{"formula": "monoclinic Ga2O6Ti7", "sg": "C2/m", "case": "dilute Al impurity", "xc": "DFT-r2SCAN", "remark": "it replaces Ga; with a chemical potential of -0.45 eV for the replaced atom", "heat of solution from its element [eV]": -0.20}
{"formula": "L12 CoPt3", "case": "dilute Al impurity", "xc": "DFT-r2SCAN", "remark": "it replaces Co; with a chemical potential of -0.44 eV for the replaced atom", "heat of solution from its element [eV]": -2.62}
{"formula": "TiNbN2", "sg": "P4/mmm", "case": "dilute Sc solute", "xc": "DFT-r2SCAN", "remark": "it replaces Nb; with a chemical potential of -1.65 eV for the replaced atom", "heat of solution from its element [eV]": -4.04}
{"formula": "rhombohedral Mo6S8Sr", "sg": "R-3", "case": "dilute Zr impurity", "xc": "DFT-r2SCAN", "remark": "it replaces Mo; with a chemical potential of -0.24 eV for the replaced atom", "heat of solution from its element [eV]": -1.91}
{"formula": "PrAs", "sg": "Fm-3m", "case": "dilute V solute", "xc": "r²SCAN+rVV10", "remark": "it replaces Pr; with a chemical potential of -3.55 eV for the replaced atom", "heat of solution from its element [eV]": 0.66}
{"formula": "AlB2-type manganese diboride", "case": "dilute yttrium on the manganese site", "xc": "DFT-r2SCAN", "remark": "with a chemical potential of -0.86 eV for the replaced atom", "heat of solution from its element [eV]": 0.51}
{"formula": "C40 vanadium disilicide", "case": "dilute P impurity", "xc": "DFT-r2SCAN", "remark": "it replaces Si; with a chemical potential of -0.29 eV for the replaced atom", "heat of solution from its element [eV]": -0.40}
{"formula": "cubic N3OTi4", "sg": "Pm-3m", "case": "dilute Co impurity", "xc": "DFT-r2SCAN", "remark": "it replaces Ti; with a chemical potential of -1.0 eV for the replaced atom", "heat of solution from its element [eV]": 2.15}